Formula; System; Method; Remark; Stable charge across the gap of bixbyite In2O3 [e]
W-for-In substitution with H introduced near the bixbyite In2O3(001)/amorphous Al2O3 heterointerface; 6.6 Å deep in bixbyite-phase In2O3, relative to interface 1; r2SCAN; "one site in one model; shallow levels aren't counted; the passivant doesn't stay bonded at the defect"; 4